First-principles data

Ga<sub>3</sub>Zn<sub>5</sub>Ba<sub>2</sub> (No. 115) was studied in r²SCAN, where its incompressibility equals 51 GPa.